DFT results

A phosphorus-for-arsenic substitution in Sr5As3H (P63/mcm) (1 in 12) was studied in r2SCAN, where its cell length a equals 8.952 angstrom, its length of lattice vector c equals 7.125 angstrom, its average nearest-neighbor distance at the 7-coordinate dopant site equals 3.187 angstrom and its per-atom volume change ΔV/V0 equals -0.441 %.

A (1 1 0)-oriented surface of Pb4Se3Te (P4/mmm) (12.4 Å film) was studied in HSE06, where its theoretical energy gap equals 1.40 eV.

A gallium-for-indium substitution in Mg2NbRh4In (P4/mmm) (1 in 4) was studied in r2SCAN+SOC, where its electronic density of states near the Fermi level (within about 0.4 eV) equals 0.305 states/eV per atom.

Within r2SCAN, MoRuAl4 (Cmmm) is found to have a mean atomic volume of 14.4 Å3/atom.

Within PBEsol, the neutral sodium vacancy (site 2 of 2) in KNa2BiBr6 (R3) (30-atom cell) is found to have a theoretical largest energy gap near the Fermi level of 3.493 eV and a theoretical energy gap between occupied and unoccupied states of 0.000 eV.

A (0 0 1)-oriented surface of NiAu8 (I4/mmm) (4.0 Å film) was studied in PBEsol+SOC, where its specific surface energy equals 1.37 J/m².

LaGa4Al (Cmcm) was studied in SevenNet-0 (machine-learned potential), where its lowest ω_opt(Γ) (< 0 if imaginary) equals 28.89 cm-1.

Within HSE06, neutral yttrium on the calcium site in CaYSc2Se4 (P2/m) (32-atom cell) is found to have an electronic density of states near the Fermi level (within about 0.4 eV) of 0.437 states/eV per atom.